DFT results

Crystal & Symmetry & System & Theory & Remark & Result \\
\hline
W3Ag & R-3m, rhombohedral & - & EAM (force field) & - & lowest Γ-point phonon frequency excluding acoustic modes (imaginary reported as negative) 81.89 1/cm \\
In2PSb & P-4m2 & - & PBE & - & lowest Γ-point phonon frequency excluding acoustic modes (imaginary reported as negative) 48.91 1/cm \\
Si5Ge3 & P-43m, cubic & external pressure of 0.5 GPa & r2SCAN & - & lowest Γ-point phonon frequency excluding acoustic modes (imaginary reported as negative) 107.9 1/cm \\
Ge3Sn & P3m1 & - & GFN1-xTB (tight binding) & - & lowest Γ-point phonon frequency excluding acoustic modes (imaginary reported as negative) 27.93 1/cm \\
KAuMnS2 & I-4m2, tetragonal & - & PBEsol & not the ground state & lowest Γ-point phonon frequency excluding acoustic modes (imaginary reported as negative) 19.52 1/cm \\
SbGaN2 & P3m1, trigonal & - & SevenNet-0 (machine-learned potential) & - & lowest Γ-point phonon frequency excluding acoustic modes (imaginary reported as negative) 56.36 1/cm \\
Ga5Al3Sb3As5 & P3m1, trigonal & - & PET-OMAD-S (machine-learned potential) & - & lowest Γ-point phonon frequency excluding acoustic modes (imaginary reported as negative) 25.16 1/cm \\
MgAg2La & Fm-3m, cubic & - & PBE & - & lowest Γ-point phonon frequency excluding acoustic modes (imaginary reported as negative) 59.75 1/cm \\
Mn2CoNi5 & Pmmm, orthorhombic & - & MEAM (force field) & - & lowest Γ-point phonon frequency excluding acoustic modes (imaginary reported as negative) 142.3 1/cm \\
Hf2TiO6 & Immm, orthorhombic & at the lattice parameters of Hf2ZrO6 & PBEsol & - & lowest Γ-point phonon frequency excluding acoustic modes (imaginary reported as negative) -216.8 1/cm \\
Al2AsP & P-4m2, tetragonal & at the lattice parameters of Ga2AsP & GFN1-xTB (tight binding) & - & lowest Γ-point phonon frequency excluding acoustic modes (imaginary reported as negative) 100.7 1/cm \\
BSb & P6_3/mmc, hexagonal & - & LDA & - & lowest Γ-point phonon frequency excluding acoustic modes (imaginary reported as negative) -83.73 1/cm \\
Sr2HfTaO6 & P4/mmm, tetragonal & - & SevenNet-0 (machine-learned potential) & - & lowest Γ-point phonon frequency excluding acoustic modes (imaginary reported as negative) 54.31 1/cm \\
LaSi & Cmcm & on the lattice of YbSi & PET-OMat-S (machine-learned potential) & - & lowest Γ-point phonon frequency excluding acoustic modes (imaginary reported as negative) 104.1 1/cm \\
In3GaAsSb3 & Pmm2, orthorhombic & - & PBEsol & - & lowest Γ-point phonon frequency excluding acoustic modes (imaginary reported as negative) 34.68 1/cm \\
Si9Ge3N16 & P1 & -1% biaxial strain in the (100) plane & PBE & - & lowest Γ-point phonon frequency excluding acoustic modes (imaginary reported as negative) 150.2 1/cm; direction-averaged optical dielectric constant 4.490; isotropically averaged refractive index n(λ → ∞) 2.119 \\
Sr2HfTiO6 & I4/m, tetragonal & - & SevenNet-l3i5 (machine-learned potential) & - & lowest Γ-point phonon frequency excluding acoustic modes (imaginary reported as negative) -42.66 1/cm \\
RhTi5Al6 & P4/mmm, tetragonal & - & MACE-MPA-0 (machine-learned potential) & - & lowest Γ-point phonon frequency excluding acoustic modes (imaginary reported as negative) 66.08 1/cm \\
HfZn3 & Pm-3m, cubic & - & PBEsol & - & lowest Γ-point phonon frequency excluding acoustic modes (imaginary reported as negative) 114.3 1/cm \\
ScInN2 & R-3m, rhombohedral & - & r2SCAN & - & lowest Γ-point phonon frequency excluding acoustic modes (imaginary reported as negative) 104.7 1/cm \\
SiSn & I-4m2 & - & PBE & - & lowest Γ-point phonon frequency excluding acoustic modes (imaginary reported as negative) 46.86 1/cm \\
rock-salt YN & Fm-3m & +1.6% uniaxial strain along [110] & PET-OMat-S+D3(BJ) (machine-learned potential) & - & lowest Γ-point phonon frequency excluding acoustic modes (imaginary reported as negative) 159.1 1/cm \\
Cs2PbSnI6 & P4/mmm, tetragonal & - & MACE-MPA-0 (machine-learned potential) & - & lowest Γ-point phonon frequency excluding acoustic modes (imaginary reported as negative) -33.22 1/cm \\
Si2CGe & P3m1 & -2.4% uniaxial strain along [0001] & r2SCAN & - & lowest Γ-point phonon frequency excluding acoustic modes (imaginary reported as negative) 103.5 1/cm \\